First-principles data

monoclinic HfO₂, complex of a silicon substitutional on hafnium and an oxygen-site vacancy, charge -1, spin 1/2, on the O site with 3 Hf at a mean 2.08 Å, about C1 symmetry, nucleus: O with 3 Hf at 2.04 to 2.14 Å, 2.88 Å from the atom with the most spin; HSE06 hybrid DFT; principal ¹⁷O hyperfine value (smallest in size) -14.2 MHz; principal ¹⁷O hyperfine value (middle in size) -14.3 MHz; principal ¹⁷O hyperfine value (largest in size) -18.9 MHz; core-polarization part of the isotropic ¹⁷O hyperfine coupling 0.73 MHz
alpha-quartz SiO₂ [P3₂21, trigonal], complex of a hafnium substitutional on silicon and interstitial oxygen, charge -1, spin 1/2, about C1 symmetry, nucleus: O with 1 Si at 1.79 Å, 1 Hf at 2.04 Å and 1 O at 2.05 Å, part of the defect and with the most spin; HSE06 hybrid DFT; principal ¹⁷O hyperfine value (smallest in size) 65.8 MHz; principal ¹⁷O hyperfine value (middle in size) 66.4 MHz; principal ¹⁷O hyperfine value (largest in size) -220 MHz; core-polarization part of the isotropic ¹⁷O hyperfine coupling 82.1 MHz
α-Al₂O₃, interstitial oxygen, charge +2, spin 1, about C1 symmetry, nucleus: O with 1 O at 1.33 Å and 1 Al at 1.87 Å, part of the defect and with the most spin; HSE06 hybrid DFT (remark: a lower, rearranged state exists; the ground state is unsure); principal ¹⁷O hyperfine value (smallest in size) 8.66 MHz; principal ¹⁷O hyperfine value (middle in size) -53.1 MHz; principal ¹⁷O hyperfine value (largest in size) -132 MHz; core-polarization part of the isotropic ¹⁷O hyperfine coupling 56.7 MHz